Computed values

| Crystal | Case | Method | Remark | Result |
|---|---|---|---|---|
| hydroxylated (0001) surface of α-quartz SiO₂ with 9.7 geminal silanol groups nm⁻² | etch step (*O)2SiF(OH) + HF(g) + NH3(g) → (*O)SiF2(OH) + *OH + NH3(g) (HF breaking the Si-O back bond, with NH3 as the proton's relay), 1.44 nm² cell | RPBE//r²SCAN+rVV10 | not checked against measurements; a proton is already shared or passed in the adsorbed state | total adsorption energy of both molecules before reaction, negative if bound -0.72 eV |
| amorphous Si2N2O with 1.7 NH2, 3.4 OH and 3.4 NH per nm² | etch step (*NH)2(*O)Si(OH) + HF(g) + H2O(g) → (*NH)(*O)SiF(OH) + *NH2 + H2O(g) (HF breaking the Si-N back bond, with H2O as the proton's relay), at the Si that starts bonded to O at 1.62, O at 1.66, N at 1.70 and N at 1.73 Å, whose 1.73 Å bond breaks, 1.18 nm² cell | rev-vdW-DF2//r²SCAN+rVV10 | not checked against measurements; one patch of a glass that a learned potential made; one site of one small amorphous model; the surface is metastable, as it has a lower form | total adsorption energy of the two co-adsorbed reactants (negative for exothermic adsorption) -1.58 eV |
| Si₃N₄ (amorphous, surface NH₂: 4.3 nm⁻², surface NH: 4.3 nm⁻²) | etch step (*N)2(*NH)SiF + HF(g) + NH3(g) → (*N)(*NH)SiF2 + *NH + NH3(g) (HF breaking the Si-N back bond (to *N), with NH3 as the proton's relay), at the Si that starts bonded to F at 1.61, N at 1.70, N at 1.78 and N at 1.82 Å, whose 1.78 Å bond breaks, 1.16 nm² cell | RPBE//r²SCAN+rVV10 | not checked against measurements; one patch of a glass that a learned potential made; one site of one small amorphous model; the surface is metastable, as it has a lower form | total adsorption energy of the two co-adsorbed reactants (negative for exothermic adsorption) -0.78 eV; reaction energy ΔE at the most favourable site found (isolated reactants to isolated products) -1.71 eV |